Computed values

compound; space group; system; method; theoretical band gap Eg [eV]
Hf₂MnIn (110) surface; P4/mmm; 8.9 Å film; vdW-DF-cx; 0.00
Rb₂AgTaS₄; Fddd; -; HSE06; 3.53